At the PBE+D3(BJ) level, HgZnCd$_4$Mg$_2$Te$_8$ [Imm2] (remark: doubtful: it includes the strain energy of another functional's geometry) shows an energy relative to the composition-weighted average of MgCd$_2$ZnTe$_4$ and MgCd$_2$HgTe$_4$ in their Amm2 forms of 0.275 meV atom⁻¹.